Relaxed structures from a DFT study of an adlayer of NiCp on Al-terminated Ni2Al3(10-11)

They can include metastable forms and reference structures, such as a clean host or a free molecule. Learned potentials proposed many of the starting structures, and made any amorphous part.

A slab (Al96C5H5Ni49), relaxed in rev-vdW-DF2 with the first 80 atoms held:
155
Lattice="14.4624 0 0 -5.5086 13.3723 0 0 0 27.5" pbc="T T F"
Al 3.022 0.398 6
Al 11.372 2.069 6
Al 5.26 3.741 6
Al -0.852 5.412 6
Al 7.498 7.084 6
Al 1.386 8.755 6
Al 9.737 10.427 6
Al 3.625 12.099 6
Al 5.679 1.039 6.108
Al 8.526 1.554 6.054
Al -0.432 2.711 6.108
Al 2.414 3.226 6.054
Al 7.918 4.382 6.108
Al 10.764 4.897 6.054
Al 1.806 6.054 6.108
Al 4.652 6.569 6.054
Al 10.156 7.725 6.108
Al -1.46 8.24 6.054
Al 4.044 9.397 6.108
Al 6.891 9.912 6.054
Al -2.068 11.068 6.108
Al 0.779 11.583 6.054
Al 6.283 12.74 6.108
Al -5.333 13.255 6.054
Ni 1.365 1.507 7.418
Ni 9.716 3.178 7.418
Ni 3.604 4.85 7.418
Ni -2.508 6.521 7.418
Ni 5.842 8.193 7.418
Ni -0.27 9.864 7.418
Ni 8.081 11.536 7.418
Ni 1.969 13.207 7.418
Ni 10.133 0.478 7.528
Ni 4.022 2.149 7.528
Ni 12.372 3.821 7.528
Ni 6.26 5.492 7.528
Ni 0.148 7.164 7.528
Ni 8.498 8.835 7.528
Ni 2.386 10.507 7.528
Ni -3.725 12.178 7.528
Al 5.819 0.945 8.839
Al -0.292 2.617 8.839
Al 8.058 4.288 8.839
Al 1.946 5.96 8.839
Al 10.296 7.631 8.839
Al 4.184 9.303 8.839
Al -1.928 10.974 8.839
Al 6.423 12.646 8.839
Al 2.973 0.43 8.892
Al 8.477 1.587 8.946
Al 11.324 2.102 8.892
Al 2.365 3.258 8.946
Al 5.212 3.773 8.892
Al 10.716 4.929 8.946
Al -0.9 5.445 8.892
Al 4.604 6.601 8.946
Al 7.45 7.116 8.892
Al -1.508 8.273 8.946
Al 1.338 8.788 8.892
Al 6.843 9.944 8.946
Al 9.689 10.459 8.892
Al 0.73 11.616 8.946
Al 3.577 12.131 8.892
Al -5.381 13.287 8.946
Ni 10.275 0.383 10.257
Ni 4.163 2.054 10.257
Ni 12.514 3.726 10.257
Ni 6.402 5.397 10.257
Ni 0.29 7.069 10.257
Ni 8.64 8.74 10.257
Ni 2.529 10.412 10.257
Ni -3.583 12.083 10.257
Ni 12.932 1.025 10.366
Ni 6.82 2.696 10.366
Ni 0.708 4.368 10.366
Ni 9.058 6.04 10.366
Ni 2.946 7.711 10.366
Ni -3.166 9.383 10.366
Ni 5.185 11.054 10.366
Ni -0.927 12.726 10.366
Al 8.605 1.494 11.646
Al 2.494 3.171 11.646
Al 10.847 4.842 11.646
Al 4.738 6.512 11.646
Al -1.374 8.19 11.646
Al 6.976 9.853 11.646
Al -5.253 13.202 11.646
Al 5.787 0.967 11.72
Al -0.32 2.635 11.719
Al 8.037 4.305 11.716
Al 1.916 5.976 11.719
Al 10.273 7.645 11.717
Al 4.151 9.325 11.728
Al -1.959 10.996 11.72
Al 0.866 11.525 11.667
Al 6.397 12.667 11.718
Al 2.932 0.457 11.774
Al 11.286 2.124 11.781
Al 5.175 3.798 11.769
Al -0.936 5.47 11.781
Al 7.42 7.136 11.779
Al 1.305 8.812 11.791
Al 9.652 10.484 11.769
Al 3.543 12.151 11.794
Ni 13.099 0.901 13.213
Ni 6.991 2.588 13.183
Ni 0.886 4.26 13.211
Ni 9.246 5.914 13.21
Ni 3.126 7.593 13.18
Ni -3.002 9.265 13.182
Ni 5.362 10.933 13.178
Ni -0.761 12.614 13.216
Ni 1.274 1.567 13.281
Ni 9.631 3.22 13.29
Ni 3.522 4.896 13.266
Ni -2.579 6.584 13.29
Ni 5.774 8.238 13.288
Ni -0.358 9.928 13.251
Ni 8.006 11.595 13.267
Ni 1.876 13.264 13.25
Al 8.752 1.359 14.44
Al 2.672 3.051 14.434
Al 11.067 4.695 14.418
Al 4.898 6.39 14.439
Al -1.196 8.107 14.442
Al 7.146 9.753 14.44
Al -5.072 13.081 14.434
Al 3.037 0.388 14.488
Al 5.645 1.074 14.499
Al 11.366 2.021 14.499
Al -0.532 2.778 14.466
Al 5.274 3.721 14.477
Al 7.851 4.421 14.476
Al -0.808 5.439 14.5
Al 1.773 6.117 14.49
Al 7.524 7.068 14.495
Al 10.096 7.771 14.477
Al 1.427 8.792 14.518
Al 4.046 9.396 14.499
Al 9.758 10.419 14.477
Al -2.116 11.087 14.497
Al 0.964 11.459 14.501
Al 3.605 12.044 14.525
Al 6.208 12.747 14.489
Ni 2.511 10.421 16.005
H 1.412 8.354 17.738
C 1.912 9.319 17.726
C 1.271 10.598 17.721
H 0.197 10.774 17.723
H 4.089 8.764 17.811
C 3.326 9.537 17.762
C 3.556 10.949 17.785
H 4.526 11.439 17.824
C 2.288 11.603 17.758
H 2.123 12.678 17.771

A slab (Al96C5H5Ni49), relaxed in rev-vdW-DF2 with the first 80 atoms held:
155
Lattice="14.4624 0 0 -5.5086 13.3723 0 0 0 27.5" pbc="T T F"
Al 3.022 0.398 6
Al 11.372 2.069 6
Al 5.26 3.741 6
Al -0.852 5.412 6
Al 7.498 7.084 6
Al 1.386 8.755 6
Al 9.737 10.427 6
Al 3.625 12.099 6
Al 5.679 1.039 6.108
Al 8.526 1.554 6.054
Al -0.432 2.711 6.108
Al 2.414 3.226 6.054
Al 7.918 4.382 6.108
Al 10.764 4.897 6.054
Al 1.806 6.054 6.108
Al 4.652 6.569 6.054
Al 10.156 7.725 6.108
Al -1.46 8.24 6.054
Al 4.044 9.397 6.108
Al 6.891 9.912 6.054
Al -2.068 11.068 6.108
Al 0.779 11.583 6.054
Al 6.283 12.74 6.108
Al -5.333 13.255 6.054
Ni 1.365 1.507 7.418
Ni 9.716 3.178 7.418
Ni 3.604 4.85 7.418
Ni -2.508 6.521 7.418
Ni 5.842 8.193 7.418
Ni -0.27 9.864 7.418
Ni 8.081 11.536 7.418
Ni 1.969 13.207 7.418
Ni 10.133 0.478 7.528
Ni 4.022 2.149 7.528
Ni 12.372 3.821 7.528
Ni 6.26 5.492 7.528
Ni 0.148 7.164 7.528
Ni 8.498 8.835 7.528
Ni 2.386 10.507 7.528
Ni -3.725 12.178 7.528
Al 5.819 0.945 8.839
Al -0.292 2.617 8.839
Al 8.058 4.288 8.839
Al 1.946 5.96 8.839
Al 10.296 7.631 8.839
Al 4.184 9.303 8.839
Al -1.928 10.974 8.839
Al 6.423 12.646 8.839
Al 2.973 0.43 8.892
Al 8.477 1.587 8.946
Al 11.324 2.102 8.892
Al 2.365 3.258 8.946
Al 5.212 3.773 8.892
Al 10.716 4.929 8.946
Al -0.9 5.445 8.892
Al 4.604 6.601 8.946
Al 7.45 7.116 8.892
Al -1.508 8.273 8.946
Al 1.338 8.788 8.892
Al 6.843 9.944 8.946
Al 9.689 10.459 8.892
Al 0.73 11.616 8.946
Al 3.577 12.131 8.892
Al -5.381 13.287 8.946
Ni 10.275 0.383 10.257
Ni 4.163 2.054 10.257
Ni 12.514 3.726 10.257
Ni 6.402 5.397 10.257
Ni 0.29 7.069 10.257
Ni 8.64 8.74 10.257
Ni 2.529 10.412 10.257
Ni -3.583 12.083 10.257
Ni 12.932 1.025 10.366
Ni 6.82 2.696 10.366
Ni 0.708 4.368 10.366
Ni 9.058 6.04 10.366
Ni 2.946 7.711 10.366
Ni -3.166 9.383 10.366
Ni 5.185 11.054 10.366
Ni -0.927 12.726 10.366
Al 8.609 1.499 11.645
Al 2.5 3.169 11.646
Al 10.85 4.847 11.646
Al 4.738 6.511 11.645
Al 6.972 9.859 11.647
Al 0.858 11.523 11.646
Al -5.254 13.2 11.647
Al 5.798 0.962 11.717
Al -0.322 2.632 11.718
Al 8.035 4.302 11.716
Al 1.912 5.983 11.729
Al 10.264 7.653 11.721
Al -1.373 8.181 11.666
Al 4.158 9.324 11.719
Al -1.959 10.995 11.72
Al 6.396 12.664 11.719
Al 2.936 0.455 11.769
Al 11.288 2.128 11.781
Al 5.181 3.793 11.779
Al -0.932 5.468 11.794
Al 7.413 7.141 11.769
Al 1.303 8.809 11.792
Al 9.648 10.487 11.774
Al 3.539 12.154 11.781
Ni 13.11 0.917 13.213
Ni 7.007 2.571 13.21
Ni 0.887 4.249 13.177
Ni 9.223 5.922 13.183
Ni 3.124 7.59 13.18
Ni -2.999 9.271 13.214
Ni 5.352 10.93 13.212
Ni -0.756 12.618 13.182
Ni 1.283 1.553 13.267
Ni 9.644 3.241 13.29
Ni 3.536 4.895 13.288
Ni -2.596 6.585 13.251
Ni 5.768 8.252 13.267
Ni -0.362 9.921 13.252
Ni 7.99 11.597 13.281
Ni 1.883 13.249 13.29
Al 8.828 1.351 14.418
Al 2.658 3.05 14.44
Al 11.031 4.762 14.439
Al 4.911 6.409 14.439
Al 7.15 9.739 14.435
Al 1.003 11.39 14.441
Al -5.073 13.08 14.434
Al 3.037 0.38 14.477
Al 5.614 1.078 14.476
Al 11.414 2.093 14.499
Al -0.467 2.777 14.489
Al 5.284 3.723 14.495
Al 7.856 4.429 14.476
Al -0.809 5.45 14.523
Al 1.808 6.051 14.501
Al 7.523 7.079 14.477
Al 10.112 7.743 14.499
Al -1.275 8.116 14.5
Al 1.368 8.701 14.519
Al 3.972 9.403 14.491
Al 9.752 10.416 14.489
Al -2.103 11.105 14.497
Al 3.617 12.048 14.5
Al 6.183 12.806 14.466
Ni 0.273 7.078 16.004
H -1.861 6.189 17.746
C -0.872 6.641 17.742
C -0.59 8.044 17.686
C 0.831 8.21 17.717
H -1.327 8.845 17.68
H 1.365 9.157 17.725
C 0.371 5.943 17.804
H 2.489 6.698 17.846
C 1.424 6.911 17.787
H 0.493 4.864 17.857

A slab (Al96C5H5Ni49), relaxed in rev-vdW-DF2 with the first 80 atoms held:
155
Lattice="14.4624 0 0 -5.5086 13.3723 0 0 0 27.5" pbc="T T F"
Al 3.022 0.398 6
Al 11.372 2.069 6
Al 5.26 3.741 6
Al -0.852 5.412 6
Al 7.498 7.084 6
Al 1.386 8.755 6
Al 9.737 10.427 6
Al 3.625 12.099 6
Al 5.679 1.039 6.108
Al 8.526 1.554 6.054
Al -0.432 2.711 6.108
Al 2.414 3.226 6.054
Al 7.918 4.382 6.108
Al 10.764 4.897 6.054
Al 1.806 6.054 6.108
Al 4.652 6.569 6.054
Al 10.156 7.725 6.108
Al -1.46 8.24 6.054
Al 4.044 9.397 6.108
Al 6.891 9.912 6.054
Al -2.068 11.068 6.108
Al 0.779 11.583 6.054
Al 6.283 12.74 6.108
Al -5.333 13.255 6.054
Ni 1.365 1.507 7.418
Ni 9.716 3.178 7.418
Ni 3.604 4.85 7.418
Ni -2.508 6.521 7.418
Ni 5.842 8.193 7.418
Ni -0.27 9.864 7.418
Ni 8.081 11.536 7.418
Ni 1.969 13.207 7.418
Ni 10.133 0.478 7.528
Ni 4.022 2.149 7.528
Ni 12.372 3.821 7.528
Ni 6.26 5.492 7.528
Ni 0.148 7.164 7.528
Ni 8.498 8.835 7.528
Ni 2.386 10.507 7.528
Ni -3.725 12.178 7.528
Al 5.819 0.945 8.839
Al -0.292 2.617 8.839
Al 8.058 4.288 8.839
Al 1.946 5.96 8.839
Al 10.296 7.631 8.839
Al 4.184 9.303 8.839
Al -1.928 10.974 8.839
Al 6.423 12.646 8.839
Al 2.973 0.43 8.892
Al 8.477 1.587 8.946
Al 11.324 2.102 8.892
Al 2.365 3.258 8.946
Al 5.212 3.773 8.892
Al 10.716 4.929 8.946
Al -0.9 5.445 8.892
Al 4.604 6.601 8.946
Al 7.45 7.116 8.892
Al -1.508 8.273 8.946
Al 1.338 8.788 8.892
Al 6.843 9.944 8.946
Al 9.689 10.459 8.892
Al 0.73 11.616 8.946
Al 3.577 12.131 8.892
Al -5.381 13.287 8.946
Ni 10.275 0.383 10.257
Ni 4.163 2.054 10.257
Ni 12.514 3.726 10.257
Ni 6.402 5.397 10.257
Ni 0.29 7.069 10.257
Ni 8.64 8.74 10.257
Ni 2.529 10.412 10.257
Ni -3.583 12.083 10.257
Ni 12.932 1.025 10.366
Ni 6.82 2.696 10.366
Ni 0.708 4.368 10.366
Ni 9.058 6.04 10.366
Ni 2.946 7.711 10.366
Ni -3.166 9.383 10.366
Ni 5.185 11.054 10.366
Ni -0.927 12.726 10.366
Al 8.612 1.497 11.646
Al 2.5 3.175 11.646
Al 10.85 4.839 11.646
Al -1.379 8.188 11.646
Al 6.969 9.851 11.646
Al 0.858 11.528 11.647
Al -5.25 13.199 11.645
Al 5.79 0.961 11.719
Al -0.316 2.631 11.717
Al 8.024 4.311 11.728
Al 1.914 5.981 11.72
Al 4.74 6.511 11.666
Al 10.271 7.653 11.718
Al 4.152 9.325 11.72
Al -1.955 10.993 11.719
Al 6.402 12.662 11.716
Al 2.938 0.456 11.781
Al 11.293 2.122 11.779
Al 5.179 3.797 11.791
Al -0.937 5.47 11.769
Al 7.416 7.137 11.793
Al 1.297 8.815 11.774
Al 9.651 10.482 11.781
Al 3.539 12.156 11.769
Ni 13.119 0.899 13.21
Ni 7 2.578 13.18
Ni 0.872 4.251 13.182
Ni 9.237 5.919 13.177
Ni 3.113 7.599 13.214
Ni 5.75 8.25 13.25
Ni -2.998 9.259 13.213
Ni 5.356 10.946 13.183
Ni -0.749 12.618 13.212
Ni 1.294 1.57 13.29
Ni 9.648 3.224 13.288
Ni 3.516 4.913 13.252
Ni -2.583 6.58 13.267
Ni -0.36 9.925 13.281
Ni 7.995 11.578 13.29
Ni 1.886 13.253 13.266
Al 8.772 1.375 14.439
Al 2.678 3.092 14.441
Al 11.02 4.739 14.44
Al -1.199 8.067 14.434
Al 7.117 9.717 14.439
Al 1.036 11.409 14.435
Al -5.031 13.053 14.418
Al 3.065 0.424 14.5
Al 5.646 1.103 14.491
Al 11.398 2.054 14.495
Al -0.493 2.756 14.476
Al 5.302 3.778 14.518
Al 7.92 4.382 14.499
Al -0.83 5.405 14.477
Al 1.758 6.073 14.497
Al 4.838 6.445 14.499
Al 7.48 7.03 14.522
Al 10.083 7.732 14.489
Al 1.403 8.746 14.488
Al 4.011 9.431 14.499
Al 9.731 10.379 14.499
Al -2.166 11.135 14.466
Al 3.639 12.078 14.477
Al 6.215 12.779 14.475
Ni 6.386 5.41 16.003
H 5.056 3.485 17.735
C 5.653 4.393 17.722
C 5.149 5.732 17.696
H 4.099 6.019 17.692
C 6.265 6.626 17.741
H 6.214 7.713 17.743
H 7.758 3.614 17.837
C 7.08 4.463 17.777
C 7.457 5.843 17.792
H 8.472 6.229 17.837

A slab (Al96C10H10Ni50), relaxed in rev-vdW-DF2 with the first 80 atoms held:
166
Lattice="14.4624 0 0 -5.5086 13.3723 0 0 0 27.5" pbc="T T F"
Al 3.022 0.398 6
Al 11.372 2.069 6
Al 5.26 3.741 6
Al -0.852 5.412 6
Al 7.498 7.084 6
Al 1.386 8.755 6
Al 9.737 10.427 6
Al 3.625 12.099 6
Al 5.679 1.039 6.108
Al 8.526 1.554 6.054
Al -0.432 2.711 6.108
Al 2.414 3.226 6.054
Al 7.918 4.382 6.108
Al 10.764 4.897 6.054
Al 1.806 6.054 6.108
Al 4.652 6.569 6.054
Al 10.156 7.725 6.108
Al -1.46 8.24 6.054
Al 4.044 9.397 6.108
Al 6.891 9.912 6.054
Al -2.068 11.068 6.108
Al 0.779 11.583 6.054
Al 6.283 12.74 6.108
Al -5.333 13.255 6.054
Ni 1.365 1.507 7.418
Ni 9.716 3.178 7.418
Ni 3.604 4.85 7.418
Ni -2.508 6.521 7.418
Ni 5.842 8.193 7.418
Ni -0.27 9.864 7.418
Ni 8.081 11.536 7.418
Ni 1.969 13.207 7.418
Ni 10.133 0.478 7.528
Ni 4.022 2.149 7.528
Ni 12.372 3.821 7.528
Ni 6.26 5.492 7.528
Ni 0.148 7.164 7.528
Ni 8.498 8.835 7.528
Ni 2.386 10.507 7.528
Ni -3.725 12.178 7.528
Al 5.819 0.945 8.839
Al -0.292 2.617 8.839
Al 8.058 4.288 8.839
Al 1.946 5.96 8.839
Al 10.296 7.631 8.839
Al 4.184 9.303 8.839
Al -1.928 10.974 8.839
Al 6.423 12.646 8.839
Al 2.973 0.43 8.892
Al 8.477 1.587 8.946
Al 11.324 2.102 8.892
Al 2.365 3.258 8.946
Al 5.212 3.773 8.892
Al 10.716 4.929 8.946
Al -0.9 5.445 8.892
Al 4.604 6.601 8.946
Al 7.45 7.116 8.892
Al -1.508 8.273 8.946
Al 1.338 8.788 8.892
Al 6.843 9.944 8.946
Al 9.689 10.459 8.892
Al 0.73 11.616 8.946
Al 3.577 12.131 8.892
Al -5.381 13.287 8.946
Ni 10.275 0.383 10.257
Ni 4.163 2.054 10.257
Ni 12.514 3.726 10.257
Ni 6.402 5.397 10.257
Ni 0.29 7.069 10.257
Ni 8.64 8.74 10.257
Ni 2.529 10.412 10.257
Ni -3.583 12.083 10.257
Ni 12.932 1.025 10.366
Ni 6.82 2.696 10.366
Ni 0.708 4.368 10.366
Ni 9.058 6.04 10.366
Ni 2.946 7.711 10.366
Ni -3.166 9.383 10.366
Ni 5.185 11.054 10.366
Ni -0.927 12.726 10.366
Al 8.612 1.497 11.644
Al 2.503 3.173 11.646
Al 10.853 4.843 11.645
Al 6.97 9.854 11.646
Al 0.855 11.523 11.646
Al -5.252 13.2 11.646
Al 5.797 0.958 11.714
Al -0.318 2.628 11.716
Al 8.026 4.307 11.726
Al 1.91 5.984 11.724
Al 4.743 6.508 11.663
Al 10.267 7.655 11.717
Al -1.372 8.184 11.666
Al 4.156 9.326 11.717
Al -1.958 10.995 11.718
Al 6.403 12.662 11.715
Al 2.937 0.456 11.774
Al 11.293 2.123 11.782
Al 5.184 3.792 11.796
Al -0.933 5.469 11.786
Al 7.415 7.138 11.786
Al 1.3 8.812 11.792
Al 9.647 10.486 11.778
Al 3.538 12.155 11.774
Ni 13.12 0.91 13.216
Ni 7.008 2.572 13.183
Ni 0.875 4.25 13.161
Ni 9.225 5.921 13.158
Ni -2.59 6.588 13.237
Ni 3.117 7.597 13.19
Ni 5.759 8.253 13.24
Ni -3.007 9.264 13.221
Ni 5.348 10.943 13.189
Ni -0.754 12.627 13.192
Ni 1.293 1.559 13.277
Ni 9.657 3.232 13.296
Ni 3.526 4.905 13.258
Ni -0.369 9.925 13.254
Ni 7.987 11.583 13.292
Ni 1.882 13.242 13.279
Al 8.804 1.357 14.421
Al 2.661 3.088 14.442
Al 11.018 4.781 14.445
Al 7.111 9.721 14.44
Al 1.001 11.39 14.44
Al -5.04 13.056 14.418
Al 3.059 0.413 14.486
Al 5.64 1.103 14.482
Al 11.42 2.09 14.501
Al -0.465 2.777 14.482
Al 5.306 3.776 14.526
Al 7.921 4.386 14.494
Al -0.813 5.451 14.509
Al 1.81 6.037 14.5
Al 4.841 6.455 14.491
Al 7.487 7.036 14.509
Al 10.102 7.71 14.503
Al -1.275 8.115 14.496
Al 1.367 8.703 14.522
Al 4 9.402 14.499
Al 9.728 10.379 14.497
Al -2.135 11.124 14.479
Al 3.616 12.047 14.486
Al 6.184 12.802 14.459
Ni 6.39 5.413 16.001
Ni 0.268 7.074 16.003
H 4.341 4.342 17.746
C 5.284 4.885 17.74
C 5.443 6.308 17.678
C 6.845 6.596 17.713
H -2.022 6.716 17.729
C -0.95 6.895 17.738
H 4.644 7.046 17.67
H 7.294 7.587 17.712
C -0.31 8.175 17.726
H -0.812 9.141 17.725
C 6.583 4.299 17.809
H -0.097 4.818 17.794
H 8.627 5.236 17.844
C 7.547 5.355 17.791
C 0.067 5.893 17.768
H 2.306 6.065 17.835
C 1.336 6.553 17.772
C 1.103 7.964 17.751
H 1.864 8.741 17.778
H 6.799 3.235 17.866

A slab (Al96C10H10Ni50), relaxed in rev-vdW-DF2 with the first 80 atoms held:
166
Lattice="14.4624 0 0 -5.5086 13.3723 0 0 0 27.5" pbc="T T F"
Al 3.022 0.398 6
Al 11.372 2.069 6
Al 5.26 3.741 6
Al -0.852 5.412 6
Al 7.498 7.084 6
Al 1.386 8.755 6
Al 9.737 10.427 6
Al 3.625 12.099 6
Al 5.679 1.039 6.108
Al 8.526 1.554 6.054
Al -0.432 2.711 6.108
Al 2.414 3.226 6.054
Al 7.918 4.382 6.108
Al 10.764 4.897 6.054
Al 1.806 6.054 6.108
Al 4.652 6.569 6.054
Al 10.156 7.725 6.108
Al -1.46 8.24 6.054
Al 4.044 9.397 6.108
Al 6.891 9.912 6.054
Al -2.068 11.068 6.108
Al 0.779 11.583 6.054
Al 6.283 12.74 6.108
Al -5.333 13.255 6.054
Ni 1.365 1.507 7.418
Ni 9.716 3.178 7.418
Ni 3.604 4.85 7.418
Ni -2.508 6.521 7.418
Ni 5.842 8.193 7.418
Ni -0.27 9.864 7.418
Ni 8.081 11.536 7.418
Ni 1.969 13.207 7.418
Ni 10.133 0.478 7.528
Ni 4.022 2.149 7.528
Ni 12.372 3.821 7.528
Ni 6.26 5.492 7.528
Ni 0.148 7.164 7.528
Ni 8.498 8.835 7.528
Ni 2.386 10.507 7.528
Ni -3.725 12.178 7.528
Al 5.819 0.945 8.839
Al -0.292 2.617 8.839
Al 8.058 4.288 8.839
Al 1.946 5.96 8.839
Al 10.296 7.631 8.839
Al 4.184 9.303 8.839
Al -1.928 10.974 8.839
Al 6.423 12.646 8.839
Al 2.973 0.43 8.892
Al 8.477 1.587 8.946
Al 11.324 2.102 8.892
Al 2.365 3.258 8.946
Al 5.212 3.773 8.892
Al 10.716 4.929 8.946
Al -0.9 5.445 8.892
Al 4.604 6.601 8.946
Al 7.45 7.116 8.892
Al -1.508 8.273 8.946
Al 1.338 8.788 8.892
Al 6.843 9.944 8.946
Al 9.689 10.459 8.892
Al 0.73 11.616 8.946
Al 3.577 12.131 8.892
Al -5.381 13.287 8.946
Ni 10.275 0.383 10.257
Ni 4.163 2.054 10.257
Ni 12.514 3.726 10.257
Ni 6.402 5.397 10.257
Ni 0.29 7.069 10.257
Ni 8.64 8.74 10.257
Ni 2.529 10.412 10.257
Ni -3.583 12.083 10.257
Ni 12.932 1.025 10.366
Ni 6.82 2.696 10.366
Ni 0.708 4.368 10.366
Ni 9.058 6.04 10.366
Ni 2.946 7.711 10.366
Ni -3.166 9.383 10.366
Ni 5.185 11.054 10.366
Ni -0.927 12.726 10.366
Al 8.612 1.497 11.644
Al 2.503 3.172 11.646
Al 10.853 4.843 11.646
Al 6.97 9.854 11.646
Al 0.855 11.523 11.646
Al -5.252 13.2 11.646
Al 5.797 0.959 11.715
Al -0.319 2.628 11.717
Al 8.027 4.307 11.726
Al 1.911 5.983 11.723
Al 4.744 6.508 11.662
Al 10.268 7.655 11.717
Al -1.372 8.184 11.666
Al 4.155 9.327 11.717
Al -1.958 10.995 11.718
Al 6.403 12.662 11.715
Al 2.937 0.456 11.774
Al 11.293 2.123 11.783
Al 5.183 3.793 11.793
Al -0.934 5.47 11.785
Al 7.416 7.138 11.788
Al 1.301 8.811 11.793
Al 9.647 10.486 11.778
Al 3.538 12.155 11.773
Ni 13.12 0.911 13.216
Ni 7.008 2.573 13.186
Ni 0.875 4.25 13.161
Ni 9.225 5.922 13.156
Ni -2.588 6.588 13.24
Ni 3.119 7.597 13.186
Ni 5.758 8.254 13.238
Ni -3.007 9.264 13.221
Ni 5.348 10.943 13.191
Ni -0.754 12.627 13.191
Ni 1.293 1.559 13.277
Ni 9.657 3.232 13.296
Ni 3.525 4.904 13.257
Ni -0.369 9.925 13.253
Ni 7.988 11.583 13.293
Ni 1.883 13.242 13.278
Al 8.807 1.356 14.421
Al 2.661 3.088 14.442
Al 11.015 4.783 14.447
Al 7.113 9.72 14.439
Al 1.001 11.39 14.438
Al -5.04 13.057 14.419
Al 3.06 0.413 14.487
Al 5.64 1.1 14.482
Al 11.422 2.094 14.503
Al -0.463 2.776 14.485
Al 5.305 3.776 14.521
Al 7.921 4.388 14.492
Al -0.813 5.45 14.507
Al 1.81 6.039 14.498
Al 4.841 6.455 14.49
Al 7.486 7.036 14.514
Al 10.1 7.711 14.501
Al -1.273 8.116 14.496
Al 1.369 8.703 14.523
Al 3.999 9.4 14.5
Al 9.73 10.381 14.496
Al -2.133 11.123 14.48
Al 3.616 12.047 14.485
Al 6.184 12.804 14.458
Ni 6.387 5.416 16
Ni 0.275 7.077 16.003
H 5.194 3.408 17.74
C 5.732 4.353 17.726
H -1.158 5.214 17.721
C 5.144 5.656 17.705
H 4.078 5.874 17.7
C -0.518 6.094 17.717
C 6.201 6.62 17.744
C -0.957 7.455 17.69
H 6.081 7.702 17.744
H -1.991 7.793 17.68
C 0.202 8.294 17.746
H 7.883 3.71 17.827
C 7.152 4.513 17.771
H 1.541 5.209 17.842
C 7.441 5.915 17.785
C 0.91 6.093 17.784
H 8.429 6.365 17.823
C 1.353 7.454 17.804
H 0.204 9.382 17.751
H 2.385 7.796 17.857
